First-principles data

crystal; space group; system; theory; result
RbCo5S8; C2/m; -; HSE06; calculated band-gap energy 1.27 eV
Ga2SbAs; No. 33; (1 1 0) slab; r²SCAN+rVV10; surface formation energy 0.67 J m⁻²
TlCuO; No. 87; -; strained cells' levels (r²SCAN, without spin-orbit coupling); deformation potential constant E1 for electrons 0.9 eV
LaSnS; No. 129; -; r²SCAN+rVV10, from the optical spectrum; free-carrier plasma energy 5.11 eV
Pb6CdTe7; R-3; -; r²SCAN+rVV10; incompressibility 46 GPa
CrB-type YGe; Cmcm; -; r2SCAN; "lowest principal value of ρe-ph at 300 K from the r2SCAN functional 13.93 μΩ·cm; ρ_max/ρ_min over crystal directions in r2SCAN 6.70; electrical resistivity due to phonon scattering at 77 K, calculated with Ziman's formula and the r2SCAN functional 4.37 μΩ·cm; r2SCAN phonon-limited TCR at 300 K 0.360 % per K; Drude relaxation time at 300 K (r2SCAN) 11.6 fs; Drude plasma frequency calculated with r2SCAN 3.86 eV"
BeAl2GeN4; Pmn21; temperature: 300; Boltzmann equation in PET-MAD, on a structure that the potential relaxed and DFT didn't; "mean phonon thermal conductivity κph at 300 K from the Peierls-Boltzmann equation with a learned interatomic potential 71.27 W/(m K); highest principal lattice thermal conductivity at 300 K from the Peierls–Boltzmann equation with a machine-learned force field 75.74 W/(m K); lowest directional lattice thermal conductivity at 300 K from the Boltzmann transport equation with a machine-learning interatomic potential 64.44 W/(m K); ratio of κL along the most conductive direction to that along the least conductive at 300 K (Boltzmann transport, ML interatomic potential) 1.18; direction-averaged LTC in the isotopically pure limit at 300 K (MLP-based phonon BTE) 77.61 W/(m K); mean ratio of phonon linewidth to phonon frequency at 300 K from the Boltzmann equation with MLIP force constants 0.31 %"
IrTe; No. 166; -; r²SCAN+D4; calculated band-gap energy 0.00 eV